When HfSnS4 [P-3m1, no. 164] (at 0.5 GPa) is calculated with DFT-PBEsol, the average electron effective mass is 0.42 m0.